1. Si0.5Ge0.5(100)-(2×1), with one H on each dimer atom, then modified (added HF: 1.6 per nm²), recoil ejection of SiF2 from the surface, kick along the outward normal to the group SiF2 as a whole, which has 1 Si-Si and 1 Si-Ge bonds to the surface and whose Si lies 1.45 Å below the highest atom, 1.22 nm² cell at 0 K, one trajectory after a recoil of 4.909 eV: r2SCAN molecular dynamics outward z-displacement of SiF2 at time 14.8 fs 0.54 Å, outward z-displacement of SiF2 at time 29.8 fs 1.01 Å, outward z-displacement of SiF2 at time 52.3 fs 1.50 Å, outward z-displacement of SiF2 at time 107.8 fs 2.00 Å, outward z-displacement of SiF2 at time 236.8 fs 2.50 Å, outward z-displacement of SiF2 at time 341.8 fs 3.00 Å
2. monoclinic HfO2 [P21/c], interstitial C, net spin 0 μB at charge +4 and 1 μB at charge +3, in a metastable form at charge +3: HSE (remark: one charge is never the lowest (negative U)) ΔQ (+4/+3) 3.20 amu^½ Å, maximum displacement of any atom between the q = +4 and q = +3 geometries 0.17 Å
3. single gas-phase pair of neutral Rb and Zr atoms, most stable electronic state found, E = 0 for the dissociated atoms: scalar-relativistic PBE0 (remark: not checked against measurements) interaction energy at a separation of 2.2 Å 1.844 eV, interaction energy at a separation of 2.4 Å 0.717 eV, interaction energy at a separation of 2.6 Å 0.126 eV, interaction energy at a separation of 2.8 Å -0.241 eV, interaction energy at a separation of 3 Å -0.476 eV
4. single In interstitial in amorphous SiO2 containing one OH group for every six Si atoms, lowest-energy site per supercell, averaged over supercells: HSE06 on r2SCAN geometries (remark: not checked against measurements; the glass is a bond-switching model) ε(3+/+) − E_v 1.11 eV, ε(+/0) − E_v 6.13 eV
5. dissociative ionization of gaseous W(CO)2(PH3) to W(CO)2⁺ + PH3 + 2e⁻ by electron impact: ωB97M-V//ωB97X-D3(BJ) (remark: not checked against measurements; unsure, as CCSD(T) disagrees; a ground state's spin is unsure) E_th (thermochemical, 0 K) 8.94 eV
6. interstitial O at the asymmetric 40.5° grain boundary (5 -14 3)/(-5 -13 6) (Σ23) in bcc Mo, site ranked 63 of 86 from the most stable by a learned potential, 0.66 solute atoms per nm²: LAK + Landauer transport (remark: the same calculation in r2SCAN missed its lab check on pure metals' clean boundaries; it moved off that site as it relaxed) ΔRA relative to the clean boundary 0.093 fΩ m², RA product 1.07 fΩ m², mean electron reflectance with the (5 -14 3) grain as the incident side 56.0 %, mean electron reflectance with the (-5 -13 6) grain as the incident side 55.2 %, ballistic Landauer conductance per unit area 0.5204 ×10¹⁵ S/m²
7. conversion of adsorbed CCCHCHO and adsorbed oxygen into adsorbed CCCHCO and adsorbed OH on Cu(111): rev-vdW-DF2 d(C–H) at the transition state for the bond being cleaved 1.42 Å, d(H–O) at the transition state for the incipient bond 1.29 Å, modulus of the imaginary harmonic frequency of the transition structure on a rigid slab 1603 cm⁻¹, Bader charge on the adsorbate in the transition state (net) -1.83 e, zero-point vibrational energy correction to the forward reaction barrier -0.19 eV
8. InGaZnO4 in the amorphous phase, O atom (bonded to 2 In and 2 Zn; 3.76 Å from the defect) at an O vacancy (charge 0; the missing O was bonded to 1 In, 1 Ga and 1 Zn; nearest metals Ga at 1.8 Å, In at 2.1 Å, Zn at 2.4 Å, Ga at 2.8 Å and Ga at 3.2 Å): r²SCAN (remark: not checked against measurements; a learned potential made the glass; it may ionize in a larger cell; with the core hole its sign may differ) initial-state O 1s core-level shift (CLS) from the mean O binding energy in the defect-free film 0.29 eV, initial-state contribution to the O 1s binding energy shift, referenced to the same atom with no defect present 0.15 eV
9. rutile SnO2 [P4_2/mnm], In_Sn, charge -1, atom: Sn with 6 O at 2.03 to 2.08 Å, 3.2 Å from the defect: r²SCAN ground-state Bader charge of Sn 2.58 e, shift in the QTAIM atomic charge of Sn from its value in the defect-free crystal 0.00 e
10. splitting of chemisorbed SiF3N(CH3)2 into adsorbed SiF2N(CH3)2 and a fluorine adatom on Si-terminated MoSi2(112) with the tetragonal structure: harmonic transition-state theory on rev-vdW-DF2 (remark: this method missed its lab check on barriers) log10 of the forward rate constant in s⁻¹ at 200 °C 6.2, log10 of the forward rate constant in s⁻¹ at 300 °C 7.1, log10 of the forward rate constant in s⁻¹ at 400 °C 7.7, log10 of the reverse reaction rate per site in s⁻¹ at unit coverages and 300 °C -1.8, log10 of the reactive uptake coefficient per gas-surface collision at T = 300 °C -4.2
11. vacancy on an inner site of S in free-standing monolayer TiS3: rev-vdW-DF2 (remark: a shallow level, mostly set by the cell's size; depends on the cell's size; the same atoms are lower as another defect; such values missed their lab check) ε(+/0) − E_v 0.06 eV, donor ionization energy (+/0) 0.24 eV, ε(+1/0) vs. vacuum -5.52 eV
12. amorphous multicomponent oxide with In, Ga and Zn cations in a mole ratio of 3:1:2, O atom (bonded to 3 In at 2.04 to 2.12 Å), defect-free, melt-quenched sample 5: HSE06 on r2SCAN geometries (remark: such values missed their lab check; a learned potential made the glass) ¹⁷O C_Q 3.98 MHz
13. gas-phase dissociation nBuNH2 → nPr + CH2NH2, parent molecule: butylamine: r2SCAN-D4//ωB97X-D3(BJ) (remark: not checked against measurements) D_0 3.05 eV
14. the gas-phase dissociation HMe-amd → CH3NC(CH3)NH + CH3, parent molecule: N,N'-dimethylacetamidine: PBE0-D3(BJ)//ωB97X-D3(BJ) (remark: not checked against measurements) D_0 3.28 eV
15. surface reaction CH2NH_ads → CHNH_ads + H_ads on single-crystal Ru(0001): r2SCAN+rVV10//rev-vdW-DF2 (remark: not checked against measurements) reaction energy for separately adsorbed reactants and products -0.57 eV
16. HgMg3 [P6_3/mmc], after r2SCAN structural relaxation: HSE06 + Boltzmann transport with a constant relaxation time (remark: the same calculation in r2SCAN missed its lab check on Hall coefficients for a constant mean free path; a component's sign depends on the scattering that is assumed) initial slope dρ_H/dB of the ordinary Hall resistivity for B ∥ a at 295 K (negative if electron-like) -4.83 ×10⁻¹⁰ m³/C, ordinary Hall coefficient R_0 in the low-field limit (T = 295 K, H ∥ c, negative for electrons) 2.02 ×10⁻¹⁰ m³/C, low-field ordinary Hall constant at 295 K, averaged over field directions (positive if hole-like) -2.55 ×10⁻¹⁰ m³/C
17. amorphous In-Ga oxide (In:Ga = 1:2), H atom (neighbours Ga at 1.81 Å (which has 4 O), In at 1.87 Å (5 O); nearest O at 2.43 and 2.44 Å) at interstitial H (charge -1; as H on metal; nearest metals Ga at 1.8 Å, In at 1.9 Å, In at 2.7 Å, Ga at 2.9 Å and Ga at 3.4 Å): HSE06 on r2SCAN geometries (remark: such values missed their lab check, which had only other elements; a learned potential made the glass; usually not the lowest form at this charge) ²H QCC (C_Q) 0.075 MHz, asymmetry parameter of the nuclear quadrupole interaction 0.06
18. a-SiO2 (4.1 OH/nm²), reaction aniline → NHPh* + H* (by N-H scission, opening one of the surface's Si-O bonds), slab cell with a surface area of 1.45 nm²: r2SCAN+rVV10 (remark: one patch of a glass that a learned potential made; the slab has a lower form) partial charge of the reacting Si atom at the transition state from Bader analysis 3.29 e, partial charge of the reacting O atom at the transition state from Bader analysis -1.58 e, partial charge of the reacting N atom at the transition state from Bader analysis -1.42 e, partial charge of the reacting H atom at the transition state from Bader analysis 0.54 e
19. P42/nmc tetragonal Hf0.5Zr0.5O2, Cr on 12.5% of cation sites, compensating O vacancies on 3.12% of O sites, fully relaxed, single Hf14Zr14Cr4O62 SQS: r2SCAN+rVV10 (remark: the tetragonal cell is distorted, and is tetragonal only on average) density 7.885 g/cm^3, effective phonon frequency of the polar modes 258 cm⁻¹
20. alpha-Al2O3 [R-3c], N on O's site, charge 0, spin 1/2, about C2 symmetry, nucleus: Al with 5 O at 1.84 to 2.02 Å and 1 N at 2.02 Å, 2.02 Å from the atom with the most spin, mean of 2 alike: PBEsol on HSE06 geometries (remark: the sign means little, as η is near 1) aluminum-27 nuclear quadrupole coupling eQV_zz/h -3.25 MHz
21. wurtzite GaN alloyed with Zn and Ti at 8.33% and 8.33% of the cation sites, respectively, (0001) film, -2% biaxial strain, one Ga40Zn4Ti4N48 SQS: r²SCAN (remark: not checked against measurements) static dielectric constant perpendicular to c at fixed strain 10.00, static dielectric constant along c at fixed strain 11.92
22. amorphous multicomponent oxide with In, Ga and Zn cations in a mole ratio of 1:2:1, O atom (bonded to 1 In, 1 Ga and 2 Zn; 3.87 Å from the defect) at interstitial H (charge -1; as H on metal; nearest metals Ga at 1.6 Å, Zn at 2.1 Å, Ga at 2.7 Å, Ga at 3.1 Å and Ga at 3.2 Å): r²SCAN (remark: not checked against measurements; a learned potential made the glass; usually not the lowest form at this charge; includes a lasting rearrangement of the glass; without the cell's charged background, about 0.2 eV higher per unit of positive charge; with the core hole its sign may differ) initial-state O 1s core-level shift (CLS) from the mean O binding energy in the defect-free film -0.17 eV, initial-state contribution to the O 1s binding energy shift, referenced to the same atom with no defect present -0.14 eV
23. anatase TiO2 [I41/amd], Cu on Ti's site, charge -2, spin 1/2, about C2v symmetry, nucleus: Ti with 6 O at 1.85 to 2.01 Å, 3.72 Å from the atom with the most spin, mean of 2 alike: PBEsol on HSE06 geometries (remark: hardly checked against measurements for such a metal) isotropic hyperfine parameter a for ⁴⁷Ti -0.77 MHz, axial component of the ⁴⁷Ti hyperfine tensor, (A∥ − a_iso)/2 -0.49 MHz
24. a C dangling bond (backed by three Si) near the interface of SiO2 on the polar faces of 4H-SiC (model 2), 0.8 Å into the 4H-SiC from interface 2, the C face, (000-1), of 4H-SiC against SiO2, total charge 0, reaction: C• + H2 → C-H + H: r²SCAN (remark: one path at one site in one model; the same calculation in HSE06 missed its lab check) IS energy referenced to the separated reactants, neutral dangling bond and gas-phase H2 0.06 eV, TS energy referenced to the separated reactants, neutral dangling bond and gas-phase H2 0.48 eV, E_FS − E(DB⁰) − E(H2, gas) 0.14 eV, reaction energy from isolated reactants to isolated products 0.21 eV